a free-standing (100) film of 8 cation layers cut from rock salt (Fm-3m) GaN, 2×2 cell, with 2 H2O taken up on each face per 36 Å² cell by one-shot HSE06 on r2SCAN+rVV10 orbitals and geometries (remark: not checked against measurements; it may have no barrier to the lower form; sensitive to the arrangement of H; only metastable) → Δ(E_vac − E_VBM) relative to the bare film (bulk VBM, mean of the two faces) -3.39 eV
isolated slab with 8 metal-atom layers built from bulk ferroelectric Pca21 Hf₀.₅Zr₀.₅O₂ in the (011) orientation, c-axis polar, Hf and Zr planes alternating, in-plane biaxial strain of +1.5%, 1 × (OH⁻ on +P, H⁺ on −P) per 39 Å² cell by one-shot HSE06 on r2SCAN+rVV10 orbitals and geometries (remark: not checked against measurements; the bare film is only metastable; sensitive to the arrangement of H) → Δ(E_vac − E_VBM) relative to the bare film (bulk VBM, mean of the two faces) 0.22 eV
freestanding (2̄01)-oriented film of θ-phase Al₂O₃ (C2/m, 6 cation layers thick), 2×1 slab supercell, top and bottom each binding 2 H₂O per 41 Å² cell, (hkl) in the 11.8 × 2.9 × 5.6 Å setting by one-shot HSE06 on r2SCAN+rVV10 orbitals and geometries (remark: not checked against measurements; sensitive to the arrangement of H) → Δ(E_vac − E_VBM) relative to the bare film (bulk VBM, mean of the two faces) -0.22 eV